Calculated properties

| Formula | Method | C-H distance in the transition state (breaking bond) [Å] | Magnitude of the transition state's imaginary frequency (rigid slab) [cm-1] | Net Bader charge on the adsorbate in the transition state [e] | Zero-point correction to the forward barrier [eV] |
|---|---|---|---|---|---|
| elementary step CH3C(O)C(CH)CH2* + * → CH2C(CH)C(CH2)O* + H* on Ru(10-11) | rev-vdW-DF2 | 1.50 | 867 | -1.12 | -0.15 |